Calculated properties

V2AlGaO6 [R3] / vdW-DF2 (remark: doubtful: it includes the strain energy of another functional's geometry) / energy of mixing ΔE_mix (reference states: VAlO₃ and VGaO₃, both in space group R3̄) 3.054 meV atom⁻¹